Computed values

Task: estimate the HSE06 + transition-state theory with r2SCAN prefactors result for V_O in a-Ga-Zn-O (Ga:Zn = 2:1) (168-atom supercell, sample 7) (remark: a learned potential made the glass; not checked against measurements; corrected for the glass's own relaxation).
Answer: log10 D_eff [cm²/s] (T = 100 °C, E_F = CBM, trapping at q = 0) -25.3, log10 D_eff [cm²/s] (T = 200 °C, E_F = CBM, trapping at q = 0) -20.3, log10 D_eff [cm²/s] (T = 300 °C, E_F = CBM, trapping at q = 0) -17.1 and log10 D_eff [cm²/s] (T = 400 °C, E_F = CBM, trapping at q = 0) -14.8

Q: What does r2SCAN + transition-state theory give for V_O in a-InGaZnO4 (cooling rate 3 K/ps) (168-atom supercell, sample 4) (remark: a learned potential made the glass; not checked against measurements)?
A: The log10 of the defect diffusion coefficient in cm²/s for charge state +2 at 100 °C is -29.8, the log10 of the defect diffusion coefficient in cm²/s for charge state +2 at 200 °C is -23.4, the log10 of the defect diffusion coefficient in cm²/s for charge state +2 at 300 °C is -19.3 and the log10 of the defect diffusion coefficient in cm²/s for charge state +2 at 400 °C is -16.4.

Task: estimate the HSE06 (relaxed in HSE06) + transition-state theory with r2SCAN prefactors result for V_O in amorphous In-Ga-Zn-O (In:Ga:Zn = 4:1:1 at. ratio) (174-atom supercell, sample 2) (remark: a learned potential made the glass; not checked against measurements; the highest saddle's energy is only estimated; corrected for the glass's own relaxation).
Answer: log10 of the defect diffusion coefficient in cm²/s for charge state +2 at 100 °C -21.8, log10 of the defect diffusion coefficient in cm²/s for charge state +2 at 200 °C -17.5, log10 of the defect diffusion coefficient in cm²/s for charge state +2 at 300 °C -14.7 and log10 of the defect diffusion coefficient in cm²/s for charge state +2 at 400 °C -12.8

Task: estimate the HSE06 + transition-state theory with r2SCAN prefactors result for H_i in a-In-Ga-Zn-O (In:Ga:Zn = 2:1:2) (mean value over samples) (remark: a learned potential made the glass; the activation energy is too high, to judge by measurements).
Answer: log10 D_eff [cm²/s] (T = 100 °C, E_F = CBM, trapping at q = -1) -18.4, log10 D_eff [cm²/s] (T = 200 °C, E_F = CBM, trapping at q = -1) -14.8, log10 D_eff [cm²/s] (T = 300 °C, E_F = CBM, trapping at q = -1) -12.5 and log10 D_eff [cm²/s] (T = 400 °C, E_F = CBM, trapping at q = -1) -10.8